Calculations on trigonal Cu2GaAlO4 in No. 164 with PW91 (remark: doubtful: it includes the strain energy of another functional's geometry) yield a formation energy of -1.69 eV per atom.
Calculations on rhombohedral MnCoNi2 in No. 160 with PBEsol yield a volume of 11.0 Å³ per atom.
In the lab, TaC (Fm-3m) shows a shear modulus of 221 GPa and a Young's modulus of 560 GPa. With SevenNet-0 (machine-learned potential), we obtain for hexagonal tantalum carbide in No. 194 (started as NiAs type) a shear modulus (Hill average) of 127.4 GPa, a Young's modulus (Hill average) of 330.1 GPa and an energy relative to the P-62m structure of -99.66 meV/atom.
Calculations on tetragonal BaCaSn2O6 in No. 123 (on the lattice of BaPbSn2O6) with PBE (remark: doubtful) yield a hole mass (harmonic mean over directions) of 1.784 m_e.
Calculations on CsLaS2 in R-3m (+2% biaxial strain in the (0001) plane) with PBEsol yield an energy relative to the unstrained cell of 6.037 meV/atom and a mean in-plane stress, positive in tension of 1.518 GPa.
Calculations on tetragonal LaLuAl2O6 in No. 123 (at 2.5 GPa) with PET-OMAD-S (machine-learned potential) yield a volume of 10.3 Å³ per atom.
Calculations on IrCu5 in R-3m (at 1.5 GPa) with PBEsol yield a density of states within about 0.2 eV of the Fermi level of 0.624 states/eV per atom.
With MACE-MPA-0 (machine-learned potential), we obtain for Mn2SbCl in P3m1 (remark: doubtful: it relaxed to a cell whose proportions differ from the given one's by over 8%) a lowest optical phonon at the zone centre (negative if imaginary) of 43.49 cm⁻¹.